Calculated properties

Sc2TiN3 in Cmmm by PBEsol => elastic Debye temperature 936.1 K
ZrZnPbAl in Pmmm by r2SCAN => elastic Debye temperature 252.0 K
Zn3Hg5Se4Te4 in P3m1, Cm chemical order, 50% hetero-pairs by PET-MAD-S 1.6 (machine-learned potential) => elastic Debye temperature 162.0 K
Be2HgZnSeTe3 in Pmm2 by PBEsol => elastic Debye temperature 237.5 K
La3NbO7 in Pnma by r2SCAN => elastic Debye temperature 419.2 K
Pd2Cu2Sn in C2/m by PBEsol => elastic Debye temperature 251.0 K
AlB6As7 in R3 by GFN1-xTB (tight binding) => elastic Debye temperature 594.7 K
Zr2Ti2Hg in Cmmm by r2SCAN => elastic Debye temperature 271.6 K
BaAl2TiO6 in R-3 by PBEsol => elastic Debye temperature 512.8 K
CdTi2Mo in P4/mmm by PBEsol => elastic Debye temperature 308.4 K
Pb5Se4Te in I4/m by r2SCAN => elastic Debye temperature 195.1 K
B2 NiAl in Pm-3m by r2SCAN => elastic Debye temperature 545.4 K
AuSn in P4/mmm by PBEsol => elastic Debye temperature 85.46 K
CaSnSeO6 in P312 by PBEsol => elastic Debye temperature 471.7 K
In5AlSb6 in C222 by PET-MAD-S 1.6 (machine-learned potential) => elastic Debye temperature 202.7 K
MgSnCl6 in P312 by PBEsol => elastic Debye temperature 283.0 K
GaAlBSb3 in Cm by PBEsol => elastic Debye temperature 309.0 K
Pd2Bi in Cmc21, on the lattice of Pd2Sb by PBEsol => elastic Debye temperature 226.6 K
BeGeN2 in I-42d by PBEsol => elastic Debye temperature 851.6 K
Pt16BiSb in C2/m by PBEsol => elastic Debye temperature 214.7 K
molybdenum tetraboride (MoB4) in Immm by HISS => elastic Debye temperature 1145 K
Cu2HgSiSeS2Te in Cm by PBEsol => elastic Debye temperature 242.6 K
BaLaPSe in R3m by PBEsol => elastic Debye temperature 260.9 K
Ba4RhAu in C2/m by r2SCAN => elastic Debye temperature 93.66 K